Simulation summary

Within r²SCAN, the iron rhodium zinc silicide FeRh4Zn2Si (P4/mmm) is found to have a magnetisation of 0.51 T and a spin polarisation at Fermi level of -7 %. InAl2Sb3 (Cc) was studied in r2SCAN+rVV10, where its electron density of states mass equals 0.74 m_e, its effective density of conduction states at 300 K equals 1.6e+19 per cm³, its distance to the next conduction band equals 0.01 eV, its hole mass equals 0.39 m_e, its hole density of states mass equals 1.2 m_e and its effective density of valence states at 300 K equals 3.1e+19 per cm³. intermetallic La2Mg2Al15 (R-3m) was studied in r²SCAN, where its plasma frequency equals 4.91 eV, its rms Fermi velocity equals 6.29 ×10⁵ m/s, its resistivity times mean free path equals 13.7 ×10⁻¹⁶ Ω m², its lowest plasma frequency equals 4.42 eV, its highest plasma frequency equals 5.78 eV and its resistivity times mean free path along best axis equals 10.2 ×10⁻¹⁶ Ω m². the titanium chromium germanide TiCrGe (Pnma) was studied in r²SCAN, where its formation energy equals -0.4 eV per atom.